{"formula": "ZrSi2 (zirconium disilicide)", "sg": "Cmcm", "case": "C49 structure, axes c < a < b, in tension along [001], other stresses relaxed", "xc": "RPBE", "true tensile stress (at 1% tensile strain) [GPa]": 2.24, "true tensile stress (at 2.5% tensile strain) [GPa]": 5.45, "true tensile stress (at 5% tensile strain) [GPa]": 10.1, "true tensile stress (at 7.5% tensile strain) [GPa]": 13.4}
{"formula": "ferroelectric o-phase (Pca21) ZrO2 (111) layer between two grounded Ru (0001) contacts", "case": "8 cation layers thick, hcp Ru strained to match the film, abrupt interfaces, single domain, polarization relative to cubic fluorite", "xc": "r2SCAN+rVV10", "remark": "not checked against measurements", "out-of-plane polarization in the film's middle as a share of the bulk's [%]": 109}
{"formula": "Ge-substituted R3m InGaZnO4 (Ga-site fraction 4%, dopant density 4.9×10²⁰ cm⁻³)", "case": "host crystal with unmixed Ga and Zn layers at its undoped r2SCAN lattice constants, regularly spaced neutral dopants, without spin-orbit effects", "xc": "r2SCAN", "remark": "the same calculation in HSE06 missed its lab check", "optical effective mass along c (undoped host with as many electrons in rigid bands) [m_e]": 0.355, "optical effective mass perpendicular to c (undoped host with as many electrons in rigid bands) [m_e]": 0.354}
{"formula": "OH adsorbed on hydroxylated monoclinic ZrO2(001), with 7.5 bridging OH per nm²", "case": "coverage 0.93 per nm², intact", "xc": "r2SCAN+rVV10", "shortest bond from adsorbate O to surface Zr [Å]": 2.17, "shortest hydrogen bond (O-H···O, from the surface's H to the acceptor) [Å]": 1.97, "largest change in O-H bond length on adsorption [Å]": -0.008}
{"formula": "gaseous MoCpH(CO)", "case": "name: carbonyl(cyclopentadienyl)hydridomolybdenum", "xc": "binary-encounter-Bethe (BEB) theory on G0W0 levels//ωB97X-D3(BJ)", "remark": "not checked against measurements", "total electron-impact ionization cross section at 8 eV [Å²]": 0.479, "total electron-impact ionization cross section at 10 eV [Å²]": 1.49, "total electron-impact ionization cross section at 12 eV [Å²]": 3.11, "total electron-impact ionization cross section at 15 eV [Å²]": 5.73, "total electron-impact ionization cross section at 20 eV [Å²]": 10.5, "total electron-impact ionization cross section at 30 eV [Å²]": 17.0}
{"formula": "clean Ag(111)", "case": "ordered monolayer of the carboxylic acid C12H25NO2 (R-COOH → RCOO* + ½ H2, R = 11-aminoundecyl), Γ = 5.56 molecules nm⁻², 2/cell", "xc": "BEEF-vdW on rev-vdW-DF2 geometries", "remark": "this kind of calculation missed its lab check; such changes were mostly too negative", "change in work function on coating [eV]": -0.46}
{"formula": "antipolar Pbca phase of HfO2 with Al and V substituted on 6.25% and 6.25% of the cation sites, respectively", "case": "fully relaxed, single Hf28Al2V2O64 SQS", "xc": "PBEsol", "remark": "not checked against measurements", "energy relative to the polar Pca21 phase [meV per formula unit]": 9.9}
{"formula": "an O vacancy near the interface of amorphous Al2O3 on amorphous SiO2", "case": "1.7 Å into the amorphous SiO2 from interface 1", "xc": "TASK", "remark": "one site in one model; a metastable level in HSE06; the same calculation in HSE06 missed its lab check", "transition level above valence band of amorphous Al2O3 (+2/+1) [eV]": 2.36, "transition level above valence band of amorphous Al2O3 (+1/0) [eV]": 1.77}